First-principles data

evGW0@PBEsol gives Ag2Al2SO3 (Pc, no. 7) a calculated band-gap energy of 2.18 eV. DFT-r2SCAN gives TaSi (Pnma, no. 62) a mean density of states in a window of roughly ±0.2 eV centred on E_F of 0.465 states/eV per atom. LAK gives RbBaP (P63/mmc) a CBM effective mass of 0.36 m₀. DFT-r2SCAN gives SrPb5Te6 (C2/m, no. 12) (at 1.5 gigapascals) a lattice parameter along the a axis of 7.958 angstrom, a b lattice parameter of 13.78 angstrom, a c lattice constant of 7.958 angstrom, a D_calc of 7.625 g/cm3, a mean distance to the closest neighbouring atom of 3.231 angstrom and a shortest Te–neighbor distance in the first coordination shell of 3.222 angstrom. DFT-PBEsol predicts that Ca6ZrSe8 (Fm-3m, no. 225) ((111) plane strained biaxially by -2.4%) (remark: without LO-TO splitting) has a highest optical phonon frequency at Γ of 270 cm^-1. DFT-HSE06 gives LaAuZnP2 (P3m1, no. 156) (with the lattice vectors of LaAuZnAs2) (remark: without LO-TO splitting) a highest optical phonon frequency at Γ of 251 cm^-1. DFT (LDA) predicts that CrB4 (Immm, no. 71) ((001) plane strained biaxially by -1.6%) has a mean density of states in a window of roughly ±0.2 eV centred on E_F of 0.092 states/eV per atom. DFT-HSE06 predicts that BaAu3Ga2 (P6/mmm) has a calculated band-gap energy of 0.00 eV. HSE12s predicts that Zr6C2N (P-31m, no. 162) has an atomic volume of 16.9 A^3/atom. DFT-HSE06 gives BaZnGa (C2/m, no. 12) (remark: doubtful: it relaxed to a cell whose proportions differ from the given one's by over 8%) a calculated band-gap energy of 0.00 eV. MACE-MPA-0 (machine-learned potential) gives FePdNi4 (F-43m) a G_VRH of 80.89 GPa, a Hill Young's modulus E_H of 213.3 GPa, a C11 of 286.8 GPa, a C12 of 150.8 GPa, a C44 of 90.82 GPa and a Voigt-Reuss-Hill Poisson ratio ν_VRH of 0.319. WC predicts that Pd2CuIn (P4/mmm, no. 123) (with the lattice vectors of Ag2CuIn) has a mean density of states in a window of roughly ±0.2 eV centred on E_F of 0.350 states/eV per atom.